Computed values

At the HSE06 hybrid DFT level, a substitutional Mg impurity at the B site complexed with H at an interstitial site (Mg<sub>B</sub>–H<sub>i</sub>) in h-BN [P6<sub>3</sub>/mmc] (at the measured lattice, charge 0, Cs symmetry) shows a H-N bond distance at the defect site of 1.021 Å and a H···N distance from the defect H atom to the nearest acceptor it points toward of 2.177 Å.
At the r2SCAN+rVV10 level, t-ZrO<sub>2</sub>:Sc (P42/nmc) with 6.25% Sc on the cation sublattice and 1.56% charge-compensating V_O on the O sublattice (clamped to the polar phase's (111) plane at +3% biaxial strain, in its own lowest orientation, one quasi-random Zr30Sc2O63 cell) (remark: not checked against measurements; the tetragonal cell is distorted, and is tetragonal only on average) shows an ε<sub>∞</sub> (mean) of 4.96.
According to DFT (PBEsol), the band of the bend of GeH bonded to Ge and two Si (4 modes per cell) at the reacting site before the step H* + H* → H2(g) (at the two atoms of one dimer (Ge-H and Ge-H)) on 2×1 Si(001) surface (clean except at the reaction site) (2.4 nm² cell) has an intensity-weighted harmonic frequency ΣI_iω_i/ΣI_i of 543 cm^-1.
At the B2GP-PLYP-D3(BJ)//ωB97X-D3(BJ) level, the gas-phase ion-pair dissociation e⁻ + HfCl<sub>3</sub>(NH<sub>2</sub>) → HfCl<sub>2</sub>(NH<sub>2</sub>)⁺ + Cl⁻ + e⁻ (remark: not checked against measurements) shows an E<sub>th</sub> (thermochemical, 0 K) of 8.87 eV.
According to RPBE-D3//r2SCAN+rVV10, SiMe4 adsorbed on Ge(100)-(2×1), with one Cl on each dimer atom (coverage 0.78 per nm², intact) (remark: not checked against measurements) has a binding energy to the surface (negative if bound) of -0.28 eV.
At the rev-vdW-DF2 on r2SCAN+rVV10 geometries level, the reaction Si-C + NH3 → Si-NH2 + H-C of one molecule with one Si-C bond in amorphous SiOCN with 11% H (modelled as Si40O40N18C10H14) (lowest found in a search over such bonds) (remark: barely checked against measurements; the glass is a bond-switching model; probably about 0.2 eV too low, to judge by coupled cluster on molecules) shows an E<sub>TS</sub> (vs. free gas + empty glass) of 0.50 eV.
According to HSE06-D3(BJ)//r2SCAN+rVV10, the reaction Ru(tmm)(CO)3 → RuC7H6O3(CH3)* (in which the surface's Si-C bond parts, with what it took from the surface in brackets; Ru(tmm)(CO)3 = tricarbonyl(trimethylenemethane)ruthenium) on noncrystalline SiO<sub>2</sub> with a surface Si-CH<sub>3</sub> concentration of 4.1 per nm² (1.45 nm² cell) (remark: not checked against measurements; may include the release of crowding strain; one patch of a glass that a learned potential made; the slab may have a lower form) has a reaction energy before product desorption, relative to the separated reactants of 0.02 eV.
According to ωB97M-V//ωB97X-D3(BJ), the gas-phase electron-impact dissociative ionization SiH<sub>2</sub>(C<sub>2</sub>H<sub>4</sub>) + e⁻ → SiH(C<sub>2</sub>H<sub>4</sub>)⁺ (rearranged) + H + 2e⁻ (remark: not checked against measurements) has an E<sub>th</sub> (thermochemical, 0 K) of 10.46 eV.
According to PBE0-D3(BJ), gaseous SbMe2(SiH3) has an electric dipole moment of 0.94 D, a HOMO energy, E<sub>HOMO</sub> of -6.56 eV, a calculated E<sub>gap</sub> (HOMO-LUMO) of 6.10 eV, a zero-point vibrational energy of 254.8 kJ mol⁻¹, a standard molar entropy at 298 K of 385 J/(mol K) and a harmonic vibrational frequency of the most intense IR band of 860 cm^-1.
At the RPBE-D3//r2SCAN+rVV10 level, SiH<sub>3</sub>(NiPr<sub>2</sub>)/a-Al<sub>2</sub>O<sub>3</sub> with 7.2 surface OH groups per nm² (coverage 0.90 per nm², intact) (remark: not checked against measurements; one small patch, and a learned potential made the glass; the surface is metastable, as it has a lower form) shows a binding energy to the surface (negative if bound) of -0.96 eV.
According to ωB97M-V//ωB97X-D3(BJ), the gas-phase dissociative electron attachment e⁻ + GaH2(NH2) → GaH2 + NH2⁻ (remark: not checked against measurements) has an E<sub>th</sub> (thermochemical, 0 K) of 3.29 eV.
According to r2SCAN+rVV10//rev-vdW-DF2, the reaction Pt(PF3)4(g) + SiH3CH3(g) → PtSi(s) + 4 PF3(g) + H2(g) + CH4(g) (remark: this method missed its lab check, putting depositions too far uphill) has a reaction energy without zero-point or thermal corrections of 0.70 eV, a reaction free energy at 200 °C with each gas at 1 bar of -2.27 eV, a reaction free energy at 300 °C with each gas at 1 bar of -2.83 eV and a reaction free energy at 400 °C with each gas at 1 bar of -3.39 eV.